Computed values

With r²SCAN+rVV10, we obtain for a 4-layer GaSe slab in the AbbA/CaaC/AbbA/BccB stacking order (stacking sequence read from the bottom up, capital letters denote anions) (remark: not checked against measurements) a valence band edge vs. the vacuum level above the top surface (at 0.07 of the way along Γ→K) of -5.510 eV, a VBM weight on layer 1 from the bottom of 14 %, a VBM weight on layer 2 from the bottom of 35 %, a VBM weight on layer 3 from the bottom of 36 %, a VBM weight on layer 4 from the bottom of 15 % and a vacuum-aligned CBM at the Gamma point (top-side vacuum reference) of -3.798 eV.
Calculations on an In atom (bonded to 5 O; 2.58 Å from the defect) at an O vacancy holding one H (charge -1; as H on metal; the missing O was bonded to 2 In and 1 Ga; nearest metals In at 1.8 Å, In at 1.8 Å, Ga at 2.1 Å, In at 3.1 Å and Ga at 3.2 Å) in amorphous In-Ga-Zn-O (In:Ga:Zn = 4:2:3) with LAK on r²SCAN geometries (remark: such values missed their lab check, which had only other elements; a learned potential made the glass; it may ionize in a larger cell; metals trap two of the electrons, and in HSE06 such forms are almost never as stable as charge +1) yield an indium-115 quadrupolar coupling C_Q of 185 MHz.
Calculations on B2H6 bound to hydroxylated monoclinic HfO2(001), areal density of bridging OH 7.6/nm² (coverage 0.95 per nm², reacted: 1 of its B on 1 O, 1 of its H on 1 Hf, rearranged, and in the adsorbate 1 B-H bond opened) with HSE06-D3//r²SCAN+rVV10 (remark: not checked against measurements; other products may be lower) yield an adsorption energy of the reacted state relative to the gas-phase molecule (negative if exothermic) of -1.17 eV.
Calculations on the gas-phase ligand exchange Mo(CH2CHCH2)Cp(CO)2 + AlI3 → MoCpI(CO)2 + Al(CH2CHCH2)I2 with PW6B95-D3(BJ)//ωB97X-D3(BJ) (remark: not checked against measurements) yield a ΔH_r(T = 298 K) of 120.8 kJ mol⁻¹.